Calculated properties

Formula	Symmetry	Case	Functional	Result
cubic C3 Ge1 Si4	P-43m	-	r2SCAN	lattice parameter a 4.661 Å; ρ 3.625 g/cm³; mean distance to the closest neighbouring atom 1.995 Å; d_min(Ge–first shell) 2.195 Å; maximum first-shell bond length around germanium 2.195 Å
triclinic Bi3 Br4 S4 Sb1	P1	(100) in-plane biaxial strain of +1.2%	r2SCAN+D3(BJ)	lattice parameter a 6.306 Å; unit-cell edge length b 7.405 Å; unit cell dimension c 8.076 Å; ρ 5.860 g/cm³; mean distance to the closest neighbouring atom 2.707 Å; d_min(Sb–first shell) 2.473 Å